beta-Ga2O3 (C2/m), Zn on Ga's site next to a vacancy of O, charge 0, spin 1/2, on the O site with 3 Ga at a mean 1.91 Å and the Ga site with 6 O at a mean 2.00 Å, about C1 symmetry, nucleus: O with 4 Ga at 1.88 to 2.07 Å, 1.88 Å from the atom with the most spin by DFT-HSE06 (remark: this charge is never the stable one) -> principal component of A(¹⁷O) with the smallest absolute value -29.5 MHz, principal component of A(¹⁷O) with the second-largest magnitude -29.8 MHz, oxygen-17 hyperfine interaction tensor eigenvalue farthest from zero -49.7 MHz, core-polarization contribution to the ¹⁷O isotropic hyperfine coupling constant 4.84 MHz
monoclinic HfO₂ (P2₁/c), Sr–vacancy defect pair (SrHf–VO), charge -1, spin 1/2, on the O site with 3 Hf at a mean 2.08 Å, about C1 symmetry, nucleus: O with 4 Hf at 2.15 to 2.29 Å, 2.15 Å from the atom with the most spin by DFT-HSE06 -> principal component of A(¹⁷O) with the smallest absolute value -21.6 MHz, principal component of A(¹⁷O) with the second-largest magnitude -21.7 MHz, oxygen-17 hyperfine interaction tensor eigenvalue farthest from zero -28.4 MHz, core-polarization contribution to the ¹⁷O isotropic hyperfine coupling constant 1.40 MHz
sapphire (Al₂O₃), Ca–Ga defect pair (CaAl–GaAl), charge 0, spin 1/2, about C1 symmetry, nucleus: O with 3 Al at 1.87 to 2.00 Å, with the most spin by DFT-HSE06 -> principal component of A(¹⁷O) with the smallest absolute value 36.3 MHz, principal component of A(¹⁷O) with the second-largest magnitude 36.6 MHz, oxygen-17 hyperfine interaction tensor eigenvalue farthest from zero -236 MHz, core-polarization contribution to the ¹⁷O isotropic hyperfine coupling constant 76.6 MHz
baddeleyite (O₂Zr), substitutional Ni on the Zr site (NiZr), charge +1, spin 1/2, about C1 symmetry, nucleus: O with 1 Ni at 1.85 Å and 2 Zr at 2.10 to 2.17 Å, 2.56 Å from the atom with the most spin by DFT-HSE06 (remark: a lower, rearranged state exists) -> principal component of A(¹⁷O) with the smallest absolute value -0.50 MHz, principal component of A(¹⁷O) with the second-largest magnitude -1.52 MHz, oxygen-17 hyperfine interaction tensor eigenvalue farthest from zero -22.9 MHz, core-polarization contribution to the ¹⁷O isotropic hyperfine coupling constant 5.52 MHz
α-quartz SiO2 (P3221), Al on Si's site next to Sn on Si's site, charge +1, spin 1, about C1 symmetry, nucleus: O with 1 Si at 1.61 Å and 1 Al at 1.67 Å, 2.83 Å from the atom with the most spin by DFT-HSE06 (remark: HSE06, which gave the structure, may spread the hole too far) -> principal component of A(¹⁷O) with the smallest absolute value 1.91 MHz, principal component of A(¹⁷O) with the second-largest magnitude 5.59 MHz, oxygen-17 hyperfine interaction tensor eigenvalue farthest from zero -17.9 MHz, core-polarization contribution to the ¹⁷O isotropic hyperfine coupling constant 7.58 MHz